Calculated properties

Calculations on Mg2CdO3 [Pmmm] with GGA-PBEsol yield a cell volume per atom of 10.8 Å3/atom.

Calculations on hexagonal SnLiP [#186] with GGA-PBEsol yield a lowest zone-center optical phonon frequency (negative if imaginary) of 67.03 cm⁻¹.

With WC, we obtain for rhombohedral ordered Cd$_{0.2}$Zn$_{0.8}$S$_{0.4}$Te$_{0.6}$ [#160] (+1.6% biaxial strain in the (10-10) plane, other dimensions held) a calculated bandgap energy of 0.35 eV.

Calculations on trigonal Al$_3$In$_3$Sb$_2$As$_4$ [#156] with GGA-PBEsol yield a lowest zone-center optical phonon frequency (negative if imaginary) of 28.59 cm⁻¹.

Calculations on rhombohedral Ga$_2$In$_3$B$_2$P$_7$ [#160] with r²SCAN yield a volumetric mass density of 4.269 g/cm³, a ⟨d$_{NN}$⟩ of 2.243 angstrom, a cell parameter a of 3.818 angstrom, a length of lattice vector c of 66.78 angstrom and a ⟨d$_{NN}$⟩ (B site, 4-fold coordination) of 2.200 angstrom.

Calculations on monoclinic AlIn$_3$PNSb$_2$ [#6] with MACE-MPA-0 (machine-learned potential) yield a B$_0$ of 57 GPa.

Calculations on hexagonal GaAlAg$_3$Sr [#194] with r²SCAN yield a calculated bandgap energy of 0.00 eV.

Calculations on rhombohedral ordered In$_{0.6}$Ga$_{0.4}$As$_{0.8}$Sb$_{0.2}$ [#160] (-1% biaxial strain in the (0001) plane) with HSE yield an energy relative to the unstrained structure of 2.069 meV/atom and a ⟨σ$_∥$⟩ (tension positive) of -1.270 GPa.